First-principles data

## orthorhombic NiIrMoW (space group Pmmm)
HSE06 results
density of states within about 0.2 eV of the Fermi energy: 0.450 states/eV per atom
average band velocity magnitude at E<sub>F</sub>: 5.445 10⁵ m/s

## monoclinic Mg<sub>4</sub>GeSe<sub>3</sub>S<sub>2</sub> (space group Cm)
r2SCAN results
orientationally averaged effective hole mass (harmonic average): 0.194 mₑ
max. Γ phonon freq. (computed cell): 264.6 cm⁻¹
ΔE<sub>mix</sub> vs. I4 Mg<sub>4</sub>GeS<sub>5</sub> and I4 Mg<sub>4</sub>GeSe<sub>5</sub>: 10.00 meV/atom

## PtAg3 (space group P63/mmc)
PET-OMAD-S (machine-learned potential) results
K<sub>0</sub>: 142 GPa

## orthorhombic ZrGeO<sub>4</sub> (space group Cmmm)
PBEsol results
CBM effective mass: 0.37 mₑ